Calculated properties

AsGaIn4P4 (No. 160) was studied in DFT (LDA) (remark: doubtful: it includes the strain energy of another functional's geometry), where its formation energy equals -0.22 eV/atom.

Within DFT (PBEsol), InAl6P7 (R3m) is found to have a formation energy of -0.51 eV/atom.

Within DFT (r2SCAN), Ni3AgCu4In4 (P3m1) (remark: doubtful: it includes the strain energy of another functional's geometry) is found to have a formation energy of 0.04 eV/atom.

Within DFT (PBEsol), cerium copper oxide (Ce2CuO4) (No. 139) is found to have a formation energy of -2.77 eV/atom.

the Ba-Cu-In compound Ba2Cu6In (No. 164) was studied in DFT (PBEsol), where its formation energy equals 0.08 eV/atom.

FeCo5Li2 (I4/mmm) was studied in DFT (LDA), where its formation energy equals 0.23 eV/atom.

Within PET-OMAD-S (machine-learned potential), Ti2AuAg (Pmma) is found to have a formation energy of -0.28 eV/atom.

scandium selenide (Sc6Se5) (No. 12) was studied in DFT (PBEsol), where its formation energy equals -1.51 eV/atom.

yttrium scandium nitride (YSc7N8) (No. 166) was studied in SevenNet-0 (machine-learned potential), where its formation energy equals -1.91 eV/atom.

Sc8AsP3Sb4 (I4/mmm) was studied in DFT (r2SCAN), where its formation energy equals -1.30 eV/atom.

Within DFT (LDA), PbPtO4 (P2/m) (remark: doubtful: it includes the strain energy of another functional's geometry) is found to have a formation energy of -0.98 eV/atom.

Within DFT (r2SCAN), gold bismuth telluride (Au3BiTe4) (No. 139) is found to have a formation energy of 0.00 eV/atom.

the Ir-Ni-Cu-Al compound Ir2NiCu2Al5 (No. 8) was studied in DFT (r2SCAN), where its formation energy equals -0.55 eV/atom.

Within MACE-MPA-0 (machine-learned potential), La2TaNbO8 (P-1) is found to have a formation energy of -3.35 eV/atom.

indium gallium tungsten oxide (InGaWO6) (No. 163) was studied in DFT (PBEsol), where its formation energy equals -1.95 eV/atom.

Within DFT (r2SCAN), Li2CaAsP (I4mm) is found to have a formation energy of -0.95 eV/atom.